Simulation summary

According to DFT (r2SCAN), Ti₂RuIr [#123] has a mean interband ε2 from 800 to 2500 nm of 24.